First-principles data

* HfTiGe₂O₈ in I-4, +0.8% equibiaxial strain in (001): HSE06 calculated band-gap energy 4.20 eV
* Sc3TiSn2N2 in P3m1, +0.8% biaxial strain in the (0001) plane: HSE06 calculated band-gap energy 0.00 eV
* cadmium metaborate in I4/m, -3.6% strain along [001], no Poisson relaxation: r²SCAN calculated band-gap energy 3.10 eV
* Ca₂Ir₃As₄ in P4mm, keeping the Ca₂Co₃As₄ lattice: mBEEF calculated band-gap energy 0.00 eV
* LuAgP₂ in P4/nmm, keeping the LuCuP₂ lattice: HSE06 calculated band-gap energy 0.00 eV
* OsTlI₆ in R-3m: LDA calculated band-gap energy 0.00 eV
* cobalt phosphosulfide in P2₁/c: PBE0 calculated band-gap energy 2.04 eV; vs experimental value: CoPS (pyrite-type derivative, tetragonal): band gap = 0.4 eV (298 K)
* C5H8F4N2O in C2/c, +1.5% biaxial strain in the (001) plane, other dimensions held: DD-r²SCANH calculated band-gap energy 9.49 eV